DFT results

Within DFT (LDA), NbMo3 [No. 123] is found to have an electronic density of states near the Fermi level (within about 0.2 eV) of 0.515 states/eV per atom and a mean carrier speed at the Fermi energy of 7.289 10⁵ m/s.
Within r²SCAN0, NaLi2Sb [Fm-3m] (at 2.5 GPa) is found to have a calculated band gap of 2.33 eV.
PbSnS2 [No. 166] was studied in PET-OMAD-S (machine-learned potential), where its shear modulus (VRH average) equals 25.76 GPa, its polycrystalline Young's modulus (Hill) equals 66.74 GPa, its elastic stiffness coefficient c11 equals 88.45 GPa, its elastic stiffness coefficient c12 equals 28.31 GPa, its elastic stiffness coefficient c13 equals 46.28 GPa and its elastic stiffness coefficient c33 equals 71.06 GPa.
Within SevenNet-0 (machine-learned potential), TiSiC2 [No. 160] (remark: doubtful: it relaxed to a cell whose proportions differ from the given one's by over 8%) is found to have an enthalpy of formation of 0.22 eV atom⁻¹.
As measured, unstrained Ag (Fm-3m) has a plasma energy of 9.2 eV (optical constants) and a plasma energy of 9.02 eV (Drude fit to optical data). fcc Ag (biaxially strained by -3% in the (001) plane) was studied in WC, where its electronic density of states near the Fermi level (within about 0.2 eV) equals 0.257 states/eV per atom, its mean carrier speed at the Fermi energy equals 14.52 10⁵ m/s, its directionally averaged bare plasma frequency equals 9.348 eV, its ħω_p,ab equals 9.339 eV, its ħω_p,c equals 9.364 eV and its bulk resistivity × MFP, directional mean equals 8.374 10⁻¹⁶ Ω m².
Within MACE-MPA-0 (machine-learned potential), Al2CGe [No. 194] is found to have a bulk modulus of 105 GPa.
C15 ZrMo2 (at a pressure of 2.5 GPa) was studied in DFT (PBEsol), where its electronic density of states near the Fermi level (within about 0.2 eV) equals 0.539 states/eV per atom, its directionally averaged bare plasma frequency equals 5.177 eV and its bulk resistivity × MFP, directional mean equals 11.29 10⁻¹⁶ Ω m².
Mo2RhPt [No. 99] (in the Ru2RhPt lattice) was studied in DFT (r2SCAN), where its electronic density of states near the Fermi level (within about 0.2 eV) equals 0.540 states/eV per atom, its mean carrier speed at the Fermi energy equals 5.513 10⁵ m/s, its directionally averaged bare plasma frequency equals 6.220 eV, its ħω_p,ab equals 6.897 eV, its ħω_p,c equals 4.573 eV and its bulk resistivity × MFP, directional mean equals 9.152 10⁻¹⁶ Ω m².
Within WC, Ta3W3Al2 [No. 155] is found to have an electronic density of states near the Fermi level (within about 0.2 eV) of 0.839 states/eV per atom.
Experiment gives BP (adamantine, F-43m) at ambient pressure a band gap of 2.0 eV (300 K). Within hybrid DFT (HSE06), wurtzite BP [No. 186] (at a pressure of 1.5 GPa) is found to have a calculated band gap of 1.63 eV.
Li8Se3O [Pm-3m] was studied in LAK (remark: doubtful), where its reciprocal of the direction-averaged inverse hole effective mass equals 0.950 m0.
MgZnTe2 [P-4m2] (+0.5% biaxial strain in the (001) plane) was studied in PBE+D3, where its reciprocal of the direction-averaged inverse hole effective mass equals 0.270 m0, its energy relative to the unstrained structure equals 0.234 meV per atom and its mean in-plane normal stress in the tension-positive convention equals 0.236 GPa.